TPSS predicts that V(Si)[0] (site 1 of 2) in R8 silicon (-1% biaxial (0001) strain, 32-atom supercell, elemental reference states) (remark: doubtful: it includes the strain energy of another functional's geometry) has a defect formation enthalpy ΔH_f of 2.38 eV.

LDA predicts that V(Zn)[0] in Li2CdZnP2 (R3m) (24-atom supercell, referenced to the pure elements) (remark: doubtful: it includes the strain energy of another functional's geometry) has a defect formation enthalpy ΔH_f of 2.33 eV.

PBE gives a neutral C vacancy in Ti4Al2CN (P-3m1) (32-atom cell, from the pure elements) a defect formation enthalpy ΔH_f of 2.85 eV.

PBEsol predicts that O(i)[0] in Mo6SbS8 (R-3) (30-atom supercell, referenced to the pure elements) has a defect formation enthalpy ΔH_f of -0.56 eV.

rSCAN predicts that V(S)[0] (site 2 of 3) in K3Na3B2S6 (P-1) (28-atom supercell, referenced to the pure elements) (remark: doubtful: it includes the strain energy of another functional's geometry) has a defect formation enthalpy ΔH_f of 4.10 eV.

SevenNet-0 (machine-learned potential) gives N(i)[0] in GeSi2N4 (Imma) (28-atom supercell, referenced to the pure elements) a defect formation enthalpy ΔH_f of 4.39 eV.

PBE predicts that V(Sn)[0] (site 3 of 4) in Sn4Si3GeO16 (Imm2) (24-atom supercell, referenced to the pure elements) has a defect formation enthalpy ΔH_f of 10.20 eV.

PET-MAD-S 1.6 (machine-learned potential) predicts that a neutral Hf vacancy in Hf2AlTiC4 (Pmmm) (32-atom cell, from the pure elements) has a defect formation enthalpy ΔH_f of 9.86 eV.

PBE gives a neutral O interstitial in Cu2ZnSnSe4 (I-42m) (32-atom cell, from the pure elements) a defect formation enthalpy ΔH_f of -0.10 eV.

LDA predicts that V(Se)[0] in Zr2S3Se (P3m1) (24-atom supercell, referenced to the pure elements) (remark: doubtful: it includes the strain energy of another functional's geometry) has a defect formation enthalpy ΔH_f of 3.29 eV.

LDA gives V(Sn)[0] in SnSi7 (R3) (in the silicon-rich limit, using a cell of 32 atoms) (remark: doubtful: it includes the strain energy of another functional's geometry) a defect formation enthalpy ΔH_f of 3.38 eV.

PBE gives V(La)[0] in LaPt2Si (R-3m) (32-atom supercell, referenced to the pure elements) (remark: doubtful: it includes the strain energy of another functional's geometry) a defect formation enthalpy ΔH_f of 4.39 eV.

LDA gives V(Ge)[0] in Mg4SiGe (P4/mmm) (24-atom supercell, referenced to the pure elements) (remark: doubtful) a defect formation enthalpy ΔH_f of 2.17 eV.

PBE+D3(BJ) gives V(Sn)[0] in a sheet of tin diselenide (+0.5% in-plane biaxial strain, 36-atom supercell, Se-rich conditions) (remark: doubtful: it includes the strain energy of another functional's geometry) a defect formation enthalpy ΔH_f of 2.72 eV.

BLYP+D3(BJ) predicts that a neutral O vacancy (site 3 of 5) in In2GeSiO7 (Cm) (33-atom cell, from the pure elements) (remark: doubtful: it includes the strain energy of another functional's geometry) has a defect formation enthalpy ΔH_f of 3.45 eV.

r²SCAN+SOC gives V(Zr)[0] in rock-salt zirconium nitride (in the nitrogen-rich limit, using a cell of 32 atoms) (remark: doubtful: it includes the strain energy of another functional's geometry) a defect formation enthalpy ΔH_f of -0.99 eV.

PET-MAD-S 1.6 (machine-learned potential) predicts that F(i)[0] in Ge2As2Te5 (P-3m1) (36-atom supercell, referenced to the pure elements) (remark: doubtful: it includes the strain energy of another functional's geometry) has a defect formation enthalpy ΔH_f of -1.79 eV.

LDA gives Ca(i)[0] in CaBe2Ge2 (P4/nmm) (30-atom supercell, referenced to the pure elements) (remark: doubtful: it includes the strain energy of another functional's geometry) a defect formation enthalpy ΔH_f of 3.01 eV.

PBEsol predicts that Cd(i)[0] in Cd2Zn3S5 (Cm) (30-atom supercell, referenced to the pure elements) has a defect formation enthalpy ΔH_f of 2.86 eV.

MACE-MPA-0 (machine-learned potential) gives V(C)[0] (site 2 of 4) in Ti3Ta3Al2C4 (P3m1) (48-atom supercell, referenced to the pure elements) a defect formation enthalpy ΔH_f of 2.29 eV.

PBE gives a neutral Cu interstitial in Cd2AsP3 (C2) (24-atom cell, from the pure elements) (remark: doubtful: it includes the strain energy of another functional's geometry) a defect formation enthalpy ΔH_f of 0.98 eV.

r²SCAN predicts that V(Si)[0] (site 2 of 2) in NbSi2C3 (P3m1) (24-atom supercell, referenced to the pure elements) has a defect formation enthalpy ΔH_f of 5.04 eV.

PET-OMAD-S (machine-learned potential) gives a neutral S interstitial in Cd2MgZnS3Te (Pm) (32-atom cell, from the pure elements) a defect formation enthalpy ΔH_f of 1.23 eV.

PBEsol predicts that V(S)[0] (next to 2 Ge and 1 Sn) in SnGeSSe (Pm) (32-atom supercell, referenced to the pure elements) (remark: doubtful: it includes the strain energy of another functional's geometry) has a defect formation enthalpy ΔH_f of 2.10 eV.

PBE predicts that V(Ti)[0] (site 2 of 2) in HfTiN2 (P2/m) (24-atom supercell, referenced to the pure elements) has a defect formation enthalpy ΔH_f of 2.26 eV.

PBEsol gives Te(Sn)[0] in rock-salt tin(II) telluride (Fm-3m) (in the tin-rich limit, using a cell of 32 atoms) (remark: doubtful) a defect formation enthalpy ΔH_f of 1.45 eV.

PBE predicts that a neutral P vacancy (site 2 of 2) in Al4P2AsSb (P1) (32-atom cell, from the pure elements) has a defect formation enthalpy ΔH_f of 3.89 eV.

PBEsol predicts that Cu(i)[0] in vacancy-ordered double perovskite rubidium hexaiodoplatinate (36-atom supercell, referenced to the pure elements) (remark: doubtful) has a defect formation enthalpy ΔH_f of 0.66 eV.

PET-MAD-S 1.6+D3(BJ) (machine-learned potential) gives Sb(S)[0] in BiSbSTe2 (R3m) (35-atom supercell, referenced to the pure elements) a defect formation enthalpy ΔH_f of 1.53 eV.

PBE gives V(W)[0] (next to 4 Ge and 2 Si) in W2SiGe (Pmm2) (32-atom supercell, referenced to the pure elements) a defect formation enthalpy ΔH_f of 1.35 eV.

LDA predicts that a neutral Ru-on-La antisite in C15 LaRu2 (Fd-3m) (24-atom cell, Ru-rich) has a defect formation enthalpy ΔH_f of 2.68 eV.

r²SCAN gives S(Se)[0] in YbTlSSe (R3m) (28-atom supercell, referenced to the pure elements) (remark: doubtful: it includes the strain energy of another functional's geometry) a defect formation enthalpy ΔH_f of -0.28 eV.